Calculated properties

| formula | case | theory | remark | harmonic wavenumber [cm-1] |
|---|---|---|---|---|
| α-cristobalite SiO2(101) with 4.9 single silanols per nm² | band of the Si-O stretch of O bonded to Hf and Si (mixed with the bend of OH bonded to Si; the higher in wavenumber of 2 such; one mode per cell) at the reacting site after the step Hf-O-H* + SiH(NMe2)3 → Hf-O-SiH(NMe2)2* + HNMe2 (earlier: HfCl4 binds at O-H and loses Cl as HCl, then H2O replaces the grafted group's Cl with OH, releasing HCl (three times)), 1.6 nm² cell | r2SCAN+rVV10 | such values missed their lab check in r2SCAN+rVV10; the product may have lower forms | 1059 |
| hydroxylated monoclinic HfO2(-111), with 2.3 terminal OH and 2.3 bridging OH per nm² | band of the bend of OH bonded to two Hf (the higher in wavenumber of 2 such; one mode per cell) at the reacting site before the step O-H* + Ru(EtCp)(dmpd) → O-Ru(EtCp)* + Hdmpd (dmpd = 2,4-dimethylpentadienyl), 1.3 nm² cell | PBEsol | such values missed their lab check in r2SCAN+rVV10 | 1147 |